Calculated properties

orthorhombic Sc3TaO7 (space group C222_1) was studied in DFT (PBEsol), where its average volume per atom equals 12 Å³ per atom. orthorhombic Au3In (space group Pmmn) (uniaxial strain ε = -3% along [001]) was studied in r²SCAN+D3(BJ)-ATM, where its computed bandgap energy equals 0.0 eV.